compound; symmetry; system; functional; remark; result
HZO (HfZrO4); Pc, No. 7; substitutional C impurity at the O site paired with a substitutional C impurity at the O site, polar orthorhombic phase, Hf and Zr in alternate (001) planes, charge +1, spin 1/2, on the O site with 2 Hf and 2 Zr at a mean 2.19 Å and the O site with 2 Hf and 2 Zr at a mean 2.19 Å, about C1 symmetry, nucleus: Zr with 5 O at 2.04 to 2.25 Å and 2 C at 2.24 to 2.27 Å, 2.24 Å from the atom with the most spin; r2SCAN on HSE06 geometries; "hardly checked against measurements for such a metal; this charge is never the stable one; much of the isotropic part may be the PAW potential's error; the isotropic part is numerically unsure by about 3 MHz; the orbital term is left out, and may be large; the isotropic part lacks core polarization; in a test radical the isotropic part was over 25% off the all-electron value"; ⁹¹Zr Fermi contact term A_iso 21.4 MHz
pristine bixbyite-type Y2O3(111); -; "F atom (in F5Mo; bonded to Mo; F-Mo 1.84 Å; one of 3 alike) of reacted MoF6 (split into F5Mo (on O and Y) and F (on Y)), coverage 0.52 per nm²"; PBEsol ΔSCF on r2SCAN+rVV10 geometries; "not checked against measurements; other products may be lower; less sure, as electrons probably drifted into a level that the hole pulls down"; ΔBE(F 1s) vs. F bonded to Mo in MoF6(g) -2.94 eV